{"compound": "lacunar spinel V4GaS8(001) surface", "space_group": "F-43m", "system": "14.4 Å slab", "method": "r2SCAN meta-GGA", "remark": "doubtful: it includes the strain energy of another functional's geometry", "γ_surf [J/m²]": 0.4}
{"compound": "HfWO4", "space_group": "P21", "system": "(001) surface, 10.3 Å film", "method": "PET-OMAD-S (machine-learned potential)", "γ_surf [J/m²]": 2.1}
{"compound": "HfNiSi(110) surface", "space_group": "F-43m", "system": "6.1 Å slab", "method": "DFT (PBEsol)", "γ_surf [J/m²]": 2.6}
{"compound": "AlZr(11-20) surface", "space_group": "P-6m2", "system": "9.2 Å slab", "method": "DFT (PBE)", "γ_surf [J/m²]": 1.2}
{"compound": "TiTaN2(10-10) surface", "space_group": "P-3m1", "system": "7.6 Å slab", "method": "DFT (PBE)", "γ_surf [J/m²]": 1.8}
{"compound": "Mg2Hg2S3Se(11-20) surface", "space_group": "R3m", "system": "4.2 Å slab", "method": "r2SCAN meta-GGA", "γ_surf [J/m²]": 0.3}
{"compound": "Ta2VCN2(010) surface", "space_group": "Amm2", "system": "4.5 Å slab", "method": "DFT (PBE)", "γ_surf [J/m²]": 3.2}
{"compound": "InGaAl2P4", "space_group": "Cm", "system": "(010) surface, 3.9 Å film", "method": "r2SCAN meta-GGA", "remark": "doubtful: it includes the strain energy of another functional's geometry", "γ_surf [J/m²]": 0.7}